- amorphous InGaZnO4 (cooled at 3 K/ps), O atom (bonded to 4 In; 3.39 Å from the defect) at an O vacancy (charge 0; the missing O was bonded to 1 In, 1 Ga and 1 Zn; nearest metals Ga at 1.5 Å, Zn at 1.8 Å, In at 1.8 Å, In at 3.4 Å and Zn at 3.4 Å): r2SCAN meta-GGA (remark: not checked against measurements; a learned potential made the glass; with the core hole its sign may differ) O 1s BE shift (initial state only) vs. mean O BE of the defect-free film -0.13 eV, defect-induced initial-state shift in the O 1s binding energy of the same atom -0.01 eV